Calculated properties

Within r2SCAN+rVV10 with HSE06 band edges, O on As's site in HgIn4As4Se [R3m] (site 3a at 0 0 0.05) is found to have a transition level above valence band (+1/0) of 0.30 eV and a transition level below conduction band (+1/0) of 0.00 eV. Measurements on Ge (Fd-3m) find a defect level above the valence band of 0.011 eV (for Ga, shallow acceptor) and a defect level above the valence band of 10.97 meV (for Ga, acceptor, ground state). Ga_Ge in diamond-cubic Ge [Fd-3m] was studied in DD-RSH-CAM, where its transition level above valence band (0/-1) equals 0.01 eV and its transition level below conduction band (0/-1) equals 0.68 eV. Within hybrid DFT (HSE06), Ho_Ta in fergusonite HoTaO4 [C2/c] (remark: further charges may be stable; 4f levels left out) is found to have a transition level above valence band (0/-1) of 0.76 eV, a transition level below conduction band (0/-1) of 4.96 eV, a transition level above valence band (-1/-2) of 1.30 eV and a transition level below conduction band (-1/-2) of 4.41 eV. Within hybrid DFT (HSE06), O_F in rhombohedral LaOF (remark: further charges may be stable) is found to have a transition level above valence band (0/-1) of 0.83 eV and a transition level below conduction band (0/-1) of 5.02 eV. Within hybrid DFT (HSE06), F_Se in Cd5SeS4 [R3m] is found to have a transition level above valence band (+1/0) of 1.69 eV and a transition level below conduction band (+1/0) of 0.03 eV. P_Si in Cu2SiSe3 [Cc] was studied in DD-RSH-CAM, where its transition level above valence band (+1/0) equals 0.39 eV, its transition level below conduction band (+1/0) equals 1.39 eV, its transition level above valence band (0/-1) equals 0.84 eV and its transition level below conduction band (0/-1) equals 0.94 eV. Within hybrid DFT (HSE06), Si on Al's site next to a vacancy of Al in zinc-blende AlAs [F-43m] (remark: Si_Al–v_Al can rearrange into a lower defect) is found to have a transition level above valence band (+1/0) of 0.31 eV, a transition level below conduction band (+1/0) of 1.78 eV, a transition level above valence band (0/-1) of 0.78 eV, a transition level below conduction band (0/-1) of 1.31 eV, a transition level above valence band (-1/-2) of 1.10 eV and a transition level below conduction band (-1/-2) of 0.99 eV. Mg vacancy in MgGeAs2 [I-42d] was studied in hybrid DFT (HSE06), where its transition level above valence band (+2/+1) equals 0.26 eV, its transition level below conduction band (+2/+1) equals 1.27 eV, its transition level above valence band (-1/-2) equals 0.57 eV and its transition level below conduction band (-1/-2) equals 0.96 eV.